We ran r2SCAN+rVV10 on CoTa₂Te₆ (C2/m) (remark: the magnetic order is undecided) and found that its max. atomic moment is 1.02 Bohr magnetons, its saturation magnetic polarisation J_s is 0.00 T, its absolute value of the spin polarization at E_F is 0.00 % and its E(lowest non-FM order) − E(FM) is -2.4 meV per magnetic atom.
We ran r2SCAN+rVV10 on S₆Ta₃Ti (P6₃/mcm) (remark: the magnetic order is undecided) and found that its max. atomic moment is 0.80 Bohr magnetons, its saturation magnetic polarisation J_s is 0.07 T, its absolute value of the spin polarization at E_F is 80 % and its E(lowest non-FM order) − E(FM) is 0.0 meV per magnetic atom.